First-principles data

We ran rVV10 on CCl₃F₃Si (space group C2/m) (under 3 GPa) (remark: without LO-TO splitting) and found that its highest zone-center phonon frequency is 1150 cm⁻¹.
We ran PET-OMat-S (machine-learned potential) on a sheet of TiSn2Se6 (+2% biaxial strain in its plane) and found that its energy relative to the unstrained cell is 6.702 meV/atom and its mean in-plane stress, positive in tension is 1.226 N/m.
When La₅AgS₈ (space group I-4) (-0.8% (100) biaxial strain) is calculated with DFT-HSE06, the calculated smallest direct gap is 2.795 eV, the energy relative to the unstrained cell is 1.092 meV/atom and the mean in-plane stress, positive in tension is -1.162 GPa.
We ran PET-OMAD-S (machine-learned potential) on LaMg₅ (space group F-43m) and found that its bulk modulus is 33 GPa.
We ran DFT-PBEsol on Ta₂Zn (space group Fmmm) (ε_[010] = -1%, uniaxial) and found that its calculated band gap is 0.00 eV.
We ran DFT-r2SCAN on YWN₃ (space group C2/m) (remark: doubtful) and found that its hole mass (harmonic mean over directions) is 1.331 m_e.
We ran DFT-r2SCAN on Sr₂CoZnO₂S₂ (space group P3m1) (at the lattice parameters of Sr₂CoZnO₂Se₂) and found that its largest spin moment on one atom is 2.518 μB.
We ran DFT-r2SCAN on Rb₂TlAs (space group Amm2) and found that its bulk modulus is 16 GPa.